First-principles data

When Al8Ir3TiY2 (space group #63) is calculated with a learned potential, on a structure that the potential relaxed and DFT didn't, the V_MLIP (MLIP-relaxed geometry, not DFT-relaxed) is 16.68 Å3/atom, the E_f (MLIP energy and geometry, not DFT-relaxed) is -0.840 eV per atom and the energy relative to competing phases from a machine-learning potential, on a geometry optimized with the potential but not with DFT is 45 meV atom⁻¹.